Computed values

monoclinic Be3 S4 Se2 Zn3 [Cm], +1% uniaxial deformation along [001] | GGA-PBEsol | electron band mass 0.21 m_e
trigonal Cd1 Hg1 S4 Zn2 [P3m1], ordering with P3m1 symmetry, 30% of pairs unlike | GGA-PBE | electron band mass 0.11 m_e